Calculated properties

According to r2SCAN, AgGaMgSe3 in Cm has a calculated band-gap energy of 0.7 eV.
At the PBEsol level, ordered Sr0.5Ca0.5CuGa in P-3m1 shows a lowest zone-center optical phonon frequency (negative if imaginary) of 73.64 cm^-1.
According to vdW-DF, ordered Mg0.5Zn0.5O in R3m (at 4 GPa) has a V/N of 12 Å3/atom.
At the PBEsol level, ordered Cs0.5Rb0.5Br0.75I0.25 in Cmmm shows a one-third of the trace of the high-frequency dielectric tensor of 2.691 and a directionally averaged long-wavelength refractive index of 1.641.
According to PBEsol, AlB2N3 in Imm2 (-1% biaxial strain in the (010) plane) has a V/N of 7 Å3/atom.
According to MACE-MPA-0 (machine-learned potential), O9Sr4Ta2 in P63/m (remark: without LO-TO splitting) has a top zone-centre optical mode of 768 cm^-1.
According to PBEsol, Al3GeNi4 in Im-3m has a V/N of 12 Å3/atom.
According to r2SCAN+D4+SOC, F6Fr2NaTl in Fm-3m has a formation energy from the elements of -2.7 eV per atom.
According to HSE06, BrMgSbTe2 in C2/m (using the MgSbSe2Br cell parameters) has a calculated band-gap energy of 1.5 eV.
According to r2SCAN, Fe2MnNZn in P4/mmm (biaxially strained by -1% in the (110) plane) has a total magnetic moment per atom of 1.6 μB/atom.
At the PBEsol level, Cd2HgS2Se in Cm (remark: doubtful: it relaxed to a cell whose proportions differ from the given one's by over 8%) shows a V/N of 26 Å3/atom.
According to PET-OMat-S+D3(BJ) (machine-learned potential), ordered In0.25Ga0.75Te0.75Se0.25 in P3m1 (+1.5% equibiaxial strain in (0001), other strain components zero) has a ΔE vs. the undeformed cell of 3.632 meV/atom and a direction-averaged in-plane stress σip (positive for tension) of 1.263 GPa.
At the PET-MAD-S 1.6 (machine-learned potential) level, Hg5SSe3Te in R3m shows a Voigt–Reuss–Hill shear modulus of 13.08 GPa, a polycrystalline Young's modulus (Hill) of 35.79 GPa, a C11 of 67.22 GPa, a C12 of 35.33 GPa, a C13 of 31.44 GPa and a C33 of 74.66 GPa.
According to N12, NbO6ScSr2 in Fm-3m (remark: without LO-TO splitting) has a top zone-centre optical mode of 856 cm^-1.
At the HSE06+D3(BJ) level, Hg3SbAs2P3 in P31m (remark: doubtful: it includes the strain energy of another functional's geometry) shows an energy of mixing ΔE_mix (reference states: HgAsP and HgSbP, both in space group P3m1) of 2.855 meV/atom.
At the PBEsol level, ordered In0.6Al0.4P in R3m (remark: doubtful: two programs disagree under PBEsol) shows a κL along the c axis at 300 K of 15.04 W/m-K.
According to rVV10, Zn2Cl3Br in Pmm2 has an electron effective mass of 0.33 m_e.
At the r2SCAN+rVV10 level, CuHfN2 in I41/amd shows a formation energy from the elements of -0.9 eV per atom.
According to PET-OMat-S (machine-learned potential), ordered In0.2Al0.8N in R3m has a V/N of 12 Å3/atom.
According to r2SCAN, Pb4S2Te3Zn in R3m has a V/N of 38 Å3/atom.
At the HSE06 level, ordered ZnSe0.25S0.5Te0.25 in Cm (uniaxial [100] strain of +3.6%, laterally clamped) shows an avg. NN distance rNN of 2.439 Å, a shortest Se nearest-neighbour distance of 2.474 Å and a longest center-to-vertex distance in the Se coordination polyhedron of 2.583 Å.
At the r2SCAN level, Ca2Rh3As in R-3m (remark: without LO-TO splitting) shows a top zone-centre optical mode of 267 cm^-1.
At the HSE06 level, Cu3Si2 in R-3m shows a bulk modulus of 124 GPa.
According to LDA, As2GeTe4 in R-3m (uniaxial strain ε = -1.2% along [1-100]) (remark: without LO-TO splitting) has a top zone-centre optical mode of 201 cm^-1.
According to MACE-MPA-0 (machine-learned potential), CuO2Sb2Y2Zn in P-4m2 has a Voigt–Reuss–Hill shear modulus of 20.80 GPa, a polycrystalline Young's modulus (Hill) of 57.22 GPa, a C11 of 108.6 GPa, a C12 of 81.02 GPa, a C13 of 57.77 GPa and a C33 of 91.73 GPa.
According to r2SCAN, thallium lead triiodide (TlPbI3) in I4/mcm has an electron effective mass of 0.19 m_e.
According to r2SCAN, BPd2 in Pnnm (biaxially strained by -2.4% in the (100) plane) has a longest center-to-vertex distance in the Pd coordination polyhedron of 2.135 Å and a (100) out-of-plane strain of 3.506 %.
According to r2SCAN, cadmium gallium oxide (CdGa2O4) in P-42m (+2.4% equibiaxial strain in (001), other strain components zero) has a ΔE vs. the undeformed cell of 10.95 meV/atom and a direction-averaged in-plane stress σip (positive for tension) of 4.993 GPa.
According to PET-OMAD-S (machine-learned potential), AgCa10Cu in I4/mmm has a formation energy from the elements of 0.0 eV per atom.
According to rev-vdW-DF2, CLaZr in Pmmn has a mean density of states in a window of roughly ±0.2 eV centred on EF of 0.894 states/eV per atom.
At the PBEsol level, AlMo3Ni3Ti5 in Cmm2 shows a bulk modulus of 175 GPa.
At the vdW-DF-cx level, MoV3 in Cmcm shows a mean density of states in a window of roughly ±0.2 eV centred on EF of 1.338 states/eV per atom.